Cu/Cu(111), single adatom at an A-type step with alternating Cu and Sb edge atoms by RPBE (remark: the same calculation in r2SCAN+rVV10 missed its lab check on barriers; the adatom is metastable, as it's lower once it enters or rearranges the surface; the added element's arrangement is assumed) → upper-terrace diffusion barrier (hopping) 0.086 eV, migration barrier along the step bottom, by hopping 0.194 eV, Ea for step descent by hopping (initial state at the upper step edge) 0.713 eV, ES barrier for descent by hopping, E_saddle(step) − E_saddle(terrace) 0.627 eV, step-down diffusion barrier via atomic exchange, relative to the upper-edge site 0.416 eV, Ehrlich–Schwoebel barrier for exchange (step-descent saddle energy minus terrace saddle energy) 0.331 eV
a single Rh adatom at an A step (with a square microfacet), with In in every second site of its edge, of Rh(111) by RPBE (remark: the same calculation in r2SCAN+rVV10 missed its lab check on barriers; the added element's arrangement is assumed) → upper-terrace diffusion barrier (hopping) 0.139 eV, migration barrier along the step bottom, by hopping 0.649 eV, Ea for step descent by hopping (initial state at the upper step edge) 0.806 eV, ES barrier for descent by hopping, E_saddle(step) − E_saddle(terrace) 0.653 eV, step-down diffusion barrier via atomic exchange, relative to the upper-edge site 0.199 eV, Ehrlich–Schwoebel barrier for exchange (step-descent saddle energy minus terrace saddle energy) 0.047 eV